DFT results

formula & case & functional & remark & ΔE vs. AbC AcB stacking [meV per unit cell] & interlayer separation measured between the facing planes of atoms [angstrom] \\
\hline
antiparallel 2L SnSe₂ at the AbC AcB → AbC BaC sliding midpoint & -4% equibiaxial strain, bottom-up stacking notation, uppercase anions & optB86b-vdW & not checked against measurements; sensitive to the choice of valence shells & 17.91 & 3.172 \\
an antiparallel bilayer of HfSe2 midway between AbC AcB and AbC BaC stacking & at -2% biaxial strain, sites lettered from the bottom, anions in capitals & optB86b-vdW & not checked against measurements; rough, as the gap is nearly or fully closed; sensitive to the choice of valence shells & 12.57 & 3.190 \\